Simulation summary

DFT (PBEsol) run on InSnF5 (Immm, orthorhombic), under biaxial strain of -1.5% in the (001) plane finished: theoretical smallest direct gap = 2.645 eV